Simulation summary

compound	space group	case	method	ε_static as supplied to AMSET	effective polar optical phonon energy [meV]
Li3PbBi3Te7	R3	temperature: 600, bands: hse06, carriers: electrons, doping: 19	phonons at Γ and the response to a field (r2SCAN)	139.2	17
OsSi2	Cmce	temperature: 900, bands: hse06, carriers: electrons, doping: 19	phonons at Γ and the response to a field (r2SCAN)	30.2	50
Te8S	C2	temperature: 900, bands: hse06, carriers: electrons, doping: 19	phonons at Γ and the response to a field (r2SCAN+rVV10)	32.6	13
KAg3Sn4Ge3Si3As12	R3	temperature: 300, bands: hse06, carriers: holes, doping: 19	phonons at Γ and the response to a field (r2SCAN+rVV10)	17.9	12
HgS	Pnma	temperature: 900, carriers: electrons, doping: 19	phonons at Γ and the response to a field (r2SCAN+rVV10)	23.3	19
half-Heusler ScNiBi	-	temperature: 300, bands: hse06, carriers: holes, doping: 19	phonons at Γ and the response to a field (r2SCAN)	23.7	29
GaGe2SbTe6	P1	-	phonons at Γ and the response to a field (r2SCAN+rVV10)	19.2	15
CuHgCdInTe4	I-4	temperature: 600, bands: hse06, carriers: holes, doping: 19	phonons at Γ and the response to a field (r2SCAN)	16.0	13
Rb2In6As4Se	Fmm2	temperature: 600, bands: hse06, carriers: holes, doping: 19	phonons at Γ and the response to a field (r2SCAN+rVV10)	18.3	14
Mg2ZnSbAs	P3m1	temperature: 300, bands: hse06, carriers: electrons, doping: 19	phonons at Γ and the response to a field (r2SCAN)	27.7	27
GeSbSe	Pnna	temperature: 600, bands: hse06, carriers: electrons, doping: 19	phonons at Γ and the response to a field (r2SCAN+rVV10)	13.4	11
CdAsP	I212121	temperature: 600, bands: hse06, carriers: holes, doping: 19	phonons at Γ and the response to a field (r2SCAN)	15.5	16
Sr3BN3	P4/mmm	temperature: 900, bands: hse06, carriers: electrons, doping: 19	phonons at Γ and the response to a field (r2SCAN)	19.4	48
AgAlGeSe4	I-4	temperature: 600, bands: hse06, carriers: holes, doping: 19	phonons at Γ and the response to a field (r2SCAN)	9.4	27
ZnAl2SnSb4	I-42m	temperature: 600, bands: hse06, carriers: holes, doping: 19	phonons at Γ and the response to a field (r2SCAN)	14.3	29
Sn2TeSe	Pmc21	temperature: 900, bands: hse06, carriers: electrons, doping: 19	phonons at Γ and the response to a field (r2SCAN+rVV10)	38.0	16
K3HTe	Pm-3m	temperature: 900, bands: hse06, carriers: holes, doping: 19	phonons at Γ and the response to a field (r2SCAN)	9.3	21
cubic Ag2MoO4	-	temperature: 900, bands: hse06, carriers: electrons, doping: 19	phonons at Γ and the response to a field (r2SCAN)	10.0	28
In2SiTe	I-42d	temperature: 600, bands: hse06, carriers: holes, doping: 19	phonons at Γ and the response to a field (r2SCAN)	15.3	19
CaSb2Te4	R-3m	temperature: 600, bands: hse06, carriers: holes, doping: 19	phonons at Γ and the response to a field (r2SCAN+rVV10)	52.3	18
alpha-SnS	-	temperature: 600, bands: hse06, carriers: holes, doping: 19	phonons at Γ and the response to a field (r2SCAN+rVV10)	27.6	32
Os2HfSi	Fm-3m	temperature: 900, bands: hse06, carriers: holes, doping: 19	phonons at Γ and the response to a field (r2SCAN)	49.8	37
Y3AgCuAuTe6	P3	temperature: 900, bands: hse06, carriers: holes, doping: 19	phonons at Γ and the response to a field (r2SCAN)	19.0	16
Si4TeS2	Pmn21	temperature: 900, bands: hse06, carriers: holes, doping: 19	phonons at Γ and the response to a field (r2SCAN+rVV10)	11.7	25
Si2Te3	C2	temperature: 600, bands: hse06, carriers: electrons, doping: 19	phonons at Γ and the response to a field (r2SCAN)	8.4	27
ordered GaAs0.75P0.25	P-43m	-	phonons at Γ and the response to a field (r2SCAN)	12.9	39
RhAsSe	P213	temperature: 600, bands: hse06, carriers: electrons, doping: 19	phonons at Γ and the response to a field (r2SCAN)	22.5	31
TlInSe2	R3m	temperature: 300, bands: hse06, carriers: electrons, doping: 19	phonons at Γ and the response to a field (r2SCAN+rVV10)	32.0	19
AgZn2BO4	I-42m	-	phonons at Γ and the response to a field (r2SCAN)	10.3	62
YCuTe2	P3m1	temperature: 900, bands: hse06, carriers: holes, doping: 19	phonons at Γ and the response to a field (r2SCAN)	16.8	21
La3Cu3BiSb3	C2	-	phonons at Γ and the response to a field (r2SCAN)	28.5	16
ordered Mg0.5Hg0.25Zn0.25Sb	Pc	temperature: 600, bands: hse06, carriers: electrons, doping: 19	phonons at Γ and the response to a field (r2SCAN)	26.8	13